{"formula": "intermetallic BaNiGa2", "sg": "R-3m", "xc": "r2SCAN meta-GGA", "volume per atom [Å^3/atom]": 22.6}
{"formula": "palladium nickel oxide PdNiO2", "sg": "R-3m", "xc": "TM", "volume per atom [Å^3/atom]": 10.6}
{"formula": "intermetallic IrCo2Al3", "sg": "P4/mmm", "xc": "r2SCAN meta-GGA", "volume per atom [Å^3/atom]": 12.1}
{"formula": "ZnC2N2S2", "sg": "C2/m", "xc": "BEEF-vdW", "volume per atom [Å^3/atom]": 18.9}